DFT results

compound	space group	case	method	volume per atom [Å³/atom]
NbSe2I2	C2/m	-	r2SCAN+rVV10	30
Gd0.5Bi0.5VO4	I41/amd	random alloy	r2SCAN meta-GGA	14
Mo2Se3S	P3m1, no. 156	-	r2SCAN+rVV10	20
Ge0.938V0.062S	Pnma	random alloy	r2SCAN+rVV10	21